Calculated properties

CsTbCdSe3 (space group Cmcm) by B3LYP -> enthalpy of formation -1.59 eV atom⁻¹
AuITe (space group P21/c) by r2SCAN0 -> enthalpy of formation -0.19 eV atom⁻¹
PdH (space group Fm-3m) by revPBE -> enthalpy of formation 0.01 eV atom⁻¹
trippkeite As2CuO4 by r2SCAN+rVV10 -> enthalpy of formation -1.16 eV atom⁻¹